Calculated properties

## uncovered (0001) face of ruthenium, surface Ru atom (bonded to 9 Ru, and to O and Ru of the adsorbate; level with the adsorbate-free surface's top heavy atom) beside intact adsorbed Ru(acac)3, surface coverage 0.63 nm⁻²
RPBE ΔSCF on r2SCAN+rVV10 geometries results
remark: its lab check passed, but had no case like this; partly dissociated, with a bond stretched by over 18%
BE(Ru 3d5/2) relative to the Fermi edge with single-line experimental calibration: 279.92 eV
binding energy offset of the ruthenium 3d5/2 photoemission peak from the substrate's own peak: -0.08 eV